HSE06 hybrid DFT run on rhombohedral Cr6S8Sr (R-3) finished: calculated minimum direct band gap = 0.72 eV
r2SCAN meta-GGA run on tetragonal AcNaOSe (P4/nmm) finished: calculated minimum direct band gap = 3.15 eV, calculated Eg^SOC = 3.00 eV